{"formula": "β1-Cu3Al", "sg": "Fm-3m", "case": "-1.5% biaxial strain in the (110) plane", "xc": "SevenNet-0 (machine-learned potential)", "strain energy [meV per atom]": 3.263, "mean in-plane normal stress in the tension-positive convention [GPa]": -2.952}
{"formula": "copper hydride (CuH)", "sg": "P6₃mc", "case": "-2.4% (0001) biaxial strain", "xc": "SevenNet-l3i5+D3(BJ) (machine-learned potential)", "strain energy [meV per atom]": 3.097, "mean in-plane normal stress in the tension-positive convention [GPa]": -2.384}
{"formula": "In₄Al₂NAs₅", "sg": "P3m1", "case": "-2% (0001) biaxial strain", "xc": "DFT (r2SCAN)", "strain energy [meV per atom]": 8.908, "mean in-plane normal stress in the tension-positive convention [GPa]": -2.967}
{"formula": "rock-salt tantalum carbide", "sg": "Fm3̄m", "case": "-1.2% (111) biaxial strain", "xc": "PET-OMat-S (machine-learned potential)", "strain energy [meV per atom]": 5.453, "mean in-plane normal stress in the tension-positive convention [GPa]": -6.593}
{"formula": "YScCu₂O₄", "sg": "P3̄m1", "case": "-2.4% (0001) biaxial strain", "xc": "DFT (r2SCAN)", "strain energy [meV per atom]": 11.65, "mean in-plane normal stress in the tension-positive convention [GPa]": -5.384}
{"formula": "Sn₃Ge₂Si₇", "sg": "P3m1", "case": "-1% (112̄0) biaxial strain", "xc": "r²SCAN+SOC", "strain energy [meV per atom]": 2.543, "mean in-plane normal stress in the tension-positive convention [GPa]": -1.716}
{"formula": "Sn₂Ge₅Se₇", "sg": "R3̄m", "case": "-1.5% (0001) biaxial strain", "xc": "MACE-MPA-0 (machine-learned potential)", "strain energy [meV per atom]": 2.267, "mean in-plane normal stress in the tension-positive convention [GPa]": -1.015}
{"formula": "2H-MoTe2", "sg": "P63/mmc", "case": "+4.5% shear strain between [11-20] and [0001]", "xc": "r²SCAN+rVV10", "strain energy [meV per atom]": 2.825, "shear stress τ [GPa]": 0.744}
{"formula": "Pd3Co", "sg": "P63/mmc", "case": "+0.75% biaxial strain in the (0001) plane", "xc": "MACE-MPA-0 (machine-learned potential)", "strain energy [meV per atom]": 1.420, "mean in-plane normal stress in the tension-positive convention [GPa]": 2.046}
{"formula": "Sc3CoPt2", "sg": "P4/mmm", "case": "+1.5% biaxial strain in the (001) plane, other dimensions held", "xc": "CHGNet 0.3.0 (machine-learned potential)", "strain energy [meV per atom]": 6.285, "mean in-plane normal stress in the tension-positive convention [GPa]": 3.779}
{"formula": "lead zirconate (PbZrO₃)", "sg": "R3̄", "case": "uniaxial [0001] strain of +0.5%", "xc": "SevenNet-0 (machine-learned potential)", "strain energy [meV per atom]": 0.018, "applied uniaxial stress (σ > 0 for tension) [GPa]": 0.059}
{"formula": "Mn₂CoSi₃", "sg": "Cmmm", "case": "uniaxial [100] strain of +1.5%", "xc": "DFT (PBEsol)", "remark": "doubtful", "strain energy [meV per atom]": 2.344}
{"formula": "RbKC2O2", "sg": "Cmcm", "case": "+1.5% uniaxial strain along [010]", "xc": "CHGNet 0.3.0 (machine-learned potential)", "strain energy [meV per atom]": 0.730, "applied uniaxial stress (σ > 0 for tension) [GPa]": 0.847}
{"formula": "CdSn5Te6", "sg": "C2/m", "case": "+2% biaxial strain in the (001) plane", "xc": "BEEF-vdW", "strain energy [meV per atom]": 4.363, "mean in-plane normal stress in the tension-positive convention [GPa]": 1.041}
{"formula": "β-PbO", "sg": "Pbcm", "case": "+1.6% uniaxial strain along [001], other dimensions held", "xc": "r²SCAN+D3(BJ)", "strain energy [meV per atom]": 1.360, "applied uniaxial stress (σ > 0 for tension) [GPa]": 1.684}
{"formula": "La₈P₃NS₃", "sg": "R3̄m", "case": "+1% (101̄0) biaxial strain", "xc": "PET-OMat-S (machine-learned potential)", "strain energy [meV per atom]": 2.413, "mean in-plane normal stress in the tension-positive convention [GPa]": 1.352}
{"formula": "Sc₆SeTe₈", "sg": "P3m1", "case": "+2% (0001) biaxial strain", "xc": "r²SCAN+rVV10", "strain energy [meV per atom]": 6.403, "mean in-plane normal stress in the tension-positive convention [GPa]": 1.753}
{"formula": "In2Bi3Sb", "sg": "P-6m2", "case": "-1.5% uniaxial strain along [0001]", "xc": "PET-MAD-S 1.6 (machine-learned potential)", "strain energy [meV per atom]": 1.071, "applied uniaxial stress (σ > 0 for tension) [GPa]": -0.740}
{"formula": "Au₂AgIn₂Sn", "sg": "R3m", "case": "-1.2% (0001) biaxial strain", "xc": "PET-MAD-S 1.6 (machine-learned potential)", "strain energy [meV per atom]": 1.710, "mean in-plane normal stress in the tension-positive convention [GPa]": -0.993}
{"formula": "In2TeS", "sg": "Ima2", "case": "+2.4% biaxial strain in the (001) plane", "xc": "DFT (PBEsol)", "strain energy [meV per atom]": 4.915, "mean in-plane normal stress in the tension-positive convention [GPa]": 1.151}
{"formula": "BaCu₂O₂", "sg": "I4₁/amd", "case": "uniaxial [100] strain of +2%", "xc": "SevenNet-0 (machine-learned potential)", "strain energy [meV per atom]": 1.465, "applied uniaxial stress (σ > 0 for tension) [GPa]": 1.352}
{"formula": "Ti₆CoPt", "sg": "I4/mmm", "case": "-1% (001) biaxial strain", "xc": "DFT (r2SCAN)", "strain energy [meV per atom]": 1.957, "mean in-plane normal stress in the tension-positive convention [GPa]": -1.913}
{"formula": "Ta₄MoRuC₂N₄", "sg": "Cm", "case": "+0.5% (001) biaxial strain", "xc": "MACE-MPA-0 (machine-learned potential)", "remark": "doubtful: it relaxed to a cell whose proportions differ from the given one's by over 8%", "strain energy [meV per atom]": 0.381, "mean in-plane normal stress in the tension-positive convention [GPa]": 1.030}
{"formula": "tetragonal calcium titanate", "sg": "I4/mcm", "case": "uniaxial [001] strain of -1.5%", "xc": "rigid-ion Morse (force field)", "strain energy [meV per atom]": 1.857, "applied uniaxial stress (σ > 0 for tension) [GPa]": -3.577}
{"formula": "TiWPt2Al4", "sg": "Pmm2", "case": "-3% biaxial strain in the (001) plane, other dimensions held", "xc": "EAM (force field)", "strain energy [meV per atom]": 30.00, "mean in-plane normal stress in the tension-positive convention [GPa]": -10.69}
{"formula": "PbMgSn₃Se₂Te₃", "sg": "Amm2", "case": "-1% (001) biaxial strain", "xc": "DFT (PBEsol)", "remark": "doubtful", "strain energy [meV per atom]": 2.843}
{"formula": "AgInGa5", "sg": "P4/mmm", "case": "-1.2% biaxial strain in the (110) plane", "xc": "PET-OMat-S (machine-learned potential)", "remark": "doubtful: it relaxed to a cell whose proportions differ from the given one's by over 8%", "strain energy [meV per atom]": 0.869, "mean in-plane normal stress in the tension-positive convention [GPa]": -0.511}
{"formula": "MgC2", "sg": "P42/mnm", "case": "+1.5% biaxial strain in the (100) plane", "xc": "DFT (PBEsol)", "strain energy [meV per atom]": 1.048, "mean in-plane normal stress in the tension-positive convention [GPa]": 1.018}
{"formula": "Hf₂PtNiSi₄", "sg": "Pm", "case": "under biaxial strain of +1.5% in the (001) plane, other dimensions fixed", "xc": "PET-OMat-S (machine-learned potential)", "strain energy [meV per atom]": 7.267, "mean in-plane normal stress in the tension-positive convention [GPa]": 4.866}
{"formula": "Nb2Mo2CN3", "sg": "P3m1", "case": "+1.2% uniaxial strain along [0001]", "xc": "MACE-MPA-0 (machine-learned potential)", "strain energy [meV per atom]": 2.411, "applied uniaxial stress (σ > 0 for tension) [GPa]": 6.025}
{"formula": "MoO3", "sg": "Cmcm", "case": "-0.5% uniaxial strain along [010]", "xc": "rev-vdW-DF2", "strain energy [meV per atom]": 0.112, "applied uniaxial stress (σ > 0 for tension) [GPa]": -0.134}
{"formula": "BaMgIn₃", "sg": "I4̄m2", "case": "uniaxial ε_[100] = +1.5%, ε_⊥ = 0", "xc": "SevenNet-0 (machine-learned potential)", "strain energy [meV per atom]": 1.064, "applied uniaxial stress (σ > 0 for tension) [GPa]": 0.700}